Computed values

Formula, Space group, Case, Theory, Remark, Result
rutile TiO₂, -, "neutral N in an interstitial position (Nᵢ), 24-site supercell, μ_O at the O-rich limit", MACE-MPA-0+D3(BJ) (machine-learned potential), -, defect formation energy 4.21 eV
monoclinic Pb₇SbS₈, "Cm, No. 8", distant dopant pair, PBEsol, -, minimum distance between the two antimony atoms 5.908 Å
Fe2PtPd, I4/mmm, -, EAM (force field), -, second-order elastic constant C44 91.55 GPa; polycrystalline Poisson's ratio ν (Hill average) 0.369; vL (polycrystal) 4.516 km s⁻¹; vt (polycrystal) 2.055 km s⁻¹; θD from elastic constants 293.4 K
tetragonal Sr₄Pd₈As₄BiSbP₂, "I4mm, No. 107", -, PBE, -, V/N 21.1 Å^3/atom
trirutile-type MgTa₂O₆ (0 0 1) surface, -, slab thickness = 18.4 Å, PBEsol, -, surface energy σ 2.24 J/m²
rhombohedral Sc₂AlGaO₆, "R3, No. 146", -, PBEsol, doubtful: it includes the strain energy of another functional's geometry, formation energy -3.01 eV atom⁻¹
trigonal Lu₂O₃ (0001) surface, "P3̄m1, No. 164", slab thickness = 16.9 Å, PBEsol, doubtful, surface energy σ 0.93 J/m²
orthorhombic TiGe₂O₆, "C222, No. 21", -, vdW-DF-cx, -, formation energy -2.14 eV atom⁻¹